Relaxed structures from a DFT study of Ta on Hf's site next to Y on Hf's site in HfO2 (P21/c)

They can include metastable forms, forms that only their symmetry keeps from distorting, and reference structures, such as a clean host or a free molecule. Many lattices were held, and may come from another functional. Learned potentials proposed many of the starting structures, and made any amorphous part.

A supercell with the defect (46 Hf, 96 O, 1 Ta and 1 Y atoms, charge +1, net moment 1 μB), relaxed in HSE06:
144
Lattice="-4.2489 10.3633 -5.2169 4.2489 10.3633 5.2169 11.0918 -5.1816 -5.2374" pbc="T T T"
Y 7.748 5.333 -8.978
O 6.161 6.57 -7.86
O 6.596 3.803 -7.696
O 6.65 9.068 -7.729
O 8.489 0.898 -7.053
O 3.351 6.048 -7.034
O 8.477 11.192 -7.047
O 8.596 6.13 -6.914
Hf 5.072 4.967 -6.751
Hf 5.058 10.164 -6.764
Hf 7.287 2.373 -6.317
Hf 2.192 7.559 -6.321
Hf 7.197 7.634 -6.269
O 9.028 8.56 -6.112
O 9.019 -1.703 -6.025
O 3.898 3.463 -6.022
O 8.992 3.549 -6.022
O 3.915 8.639 -6.03
O -1.219 8.652 -6.014
O 10.855 -3.877 -5.401
O 5.737 1.257 -5.351
O 0.637 6.432 -5.35
O 10.886 6.412 -5.353
O 10.843 11.584 -5.353
O 10.851 1.259 -5.347
O 5.708 6.433 -5.304
O 5.724 11.615 -5.346
O 0.588 11.667 -5.322
O 6.209 3.929 -5.098
O 1.103 9.13 -5.125
O 6.208 9.108 -5.118
O 8.052 1.724 -4.438
O 2.916 6.915 -4.408
O 8.013 6.92 -4.417
O 2.93 12.082 -4.435
O 8.031 12.077 -4.443
O -2.063 12.198 -4.388
Hf 9.758 7.962 -4.158
Hf 9.739 13.158 -4.161
Hf 9.769 -2.381 -4.143
Hf 4.643 2.806 -4.144
Hf 9.753 2.82 -4.143
Hf -0.446 7.969 -4.148
Hf 4.625 7.986 -4.126
Ta -0.465 13.203 -4.142
Hf 4.652 13.171 -4.149
Hf 6.868 0.216 -3.716
Hf 11.967 0.225 -3.722
Hf 1.759 5.388 -3.704
Hf 6.861 5.399 -3.688
Hf 11.996 5.398 -3.703
Hf 1.764 10.586 -3.715
Hf 6.866 10.584 -3.698
Hf 11.984 10.576 -3.716
Hf 6.872 15.761 -3.711
O 8.594 9.49 -3.461
O 8.588 -0.867 -3.427
O 3.474 4.303 -3.403
O 8.578 4.313 -3.414
O 3.482 9.519 -3.431
O 3.472 14.669 -3.42
O 8.591 14.684 -3.434
O -1.506 9.45 -3.337
O 0.157 11.749 -2.772
O 5.302 1.336 -2.729
O 10.42 1.345 -2.746
O 0.205 6.511 -2.724
O 5.292 6.521 -2.711
O 10.413 6.514 -2.749
O 5.3 11.7 -2.731
O 10.418 11.678 -2.749
O 5.302 16.883 -2.74
O 5.787 -1.331 -2.512
O 0.678 3.844 -2.492
O 10.888 3.849 -2.521
O 5.782 3.855 -2.482
O 0.778 9.017 -2.48
O 5.778 9.032 -2.509
O 10.9 9.02 -2.524
O 0.643 14.181 -2.533
O 5.784 14.21 -2.511
O 2.488 0.872 -1.788
O 7.604 0.879 -1.827
O 2.504 6.02 -1.804
O 7.608 6.054 -1.807
O 12.728 6.057 -1.834
O 2.467 11.224 -1.813
O 7.618 11.234 -1.832
O 2.496 16.4 -1.814
Hf 9.337 10.145 -1.556
Hf 4.208 -0.212 -1.534
Hf -0.904 4.971 -1.526
Hf 4.233 4.981 -1.533
Hf 9.328 4.97 -1.536
Hf -0.76 10.069 -1.506
Hf 4.214 10.153 -1.534
Hf -0.887 15.328 -1.524
Hf 4.226 15.328 -1.538
Hf 1.322 2.392 -1.096
Hf 6.439 2.376 -1.097
Hf 11.544 2.371 -1.108
Hf 1.361 7.527 -1.08
Hf 6.444 7.568 -1.09
Hf 11.56 7.562 -1.1
Hf 1.338 12.745 -1.076
Hf 6.439 12.737 -1.093
Hf 1.315 17.917 -1.087
O 3.094 3.445 -0.771
O 8.142 3.471 -0.808
O 13.225 3.466 -0.835
O 3.07 8.623 -0.809
O 8.161 8.647 -0.821
O 3.04 13.828 -0.808
O 4.89 6.427 -0.108
O 9.995 6.443 -0.131
O 4.867 11.619 -0.128
O 0.17 19.386 0.027
O 0.256 3.931 0.121
O 10.457 3.921 0.093
O 0.263 9.075 0.114
O 5.36 9.112 0.1
O 10.469 9.112 0.09
O 0.222 14.275 0.095
O 5.35 14.285 0.106
O 5.312 3.901 0.15
O 2.087 6.88 0.806
O 7.185 6.914 0.8
O 12.307 6.9 0.785
O 2.074 12.087 0.801
O 7.179 12.079 0.791
O 2.066 17.263 0.791
Hf 3.801 7.987 1.079
Hf 8.906 7.996 1.07
Hf 3.789 13.167 1.081
Hf 6.027 5.413 1.527
Hf 6.005 10.576 1.516
O 2.664 4.288 1.748
O 2.615 9.487 1.799
O 7.728 9.499 1.807
O 2.613 14.673 1.81
O 4.434 6.499 2.5
O 4.449 11.697 2.477
O 4.927 9.021 2.694
Hf 3.351 10.139 3.68
